r²SCAN run on amorphous 1:4:1 indium-gallium-zinc oxide, Ga atom (bonded to 4 O; 2.75 Å from the defect) at interstitial H (charge -1; as a hydroxyl; nearest metals Ga at 2.4 Å, In at 2.4 Å, Ga at 2.6 Å, Ga at 2.7 Å and Ga at 3.3 Å) (remark: not checked against measurements; a learned potential made the glass; metals trap two of the electrons, and in HSE06 such forms are almost never as stable as charge +1; includes a lasting rearrangement of the glass; without the cell's charged background, about 0.2 eV higher per unit of positive charge; with the core hole its sign may differ) finished: initial-state Ga 1s binding-energy shift (relative to its element's mean in the defect-free film) = -0.25 eV, initial-state Ga 1s binding-energy shift (relative to the same atom without the defect) = 0.14 eV
rev-vdW-DF2 run on Ru(C2H4)* on Ru(10-11) finished: shortest bond from adsorbate Ru to surface Ru = 2.45 Å, longest Ru-C bond length within the adsorbate = 2.20 Å, longest C-H bond length within the adsorbate = 1.10 Å, C-C bond length within the adsorbate = 1.42 Å
HSE run on nitrogen substituting for oxygen in amorphous indium gallium zinc oxide (In:Ga:Zn = 3:1:2), first shell of the O site before the defect is introduced: Ga at 1.95 Å, In at 2.08, 2.19 and 2.27 Å (remark: a learned potential made the glass; not checked against measurements, and a related check on crystals missed; one site in one model) finished: transition level above valence band (+1/-1) = 1.67 eV
r²SCAN on r²SCAN+rVV10 geometries run on free-standing (001) slab of monoclinic (P21/c) Hf0.5Zr0.5O2 with 6 cation layers, alternating Hf/Zr layers, coverage of 2 HCl per 27 Å² surface cell on each side (remark: not checked against measurements; sensitive to the arrangement of H) finished: magnitude of the difference between its faces' vacuum levels = 0.16 eV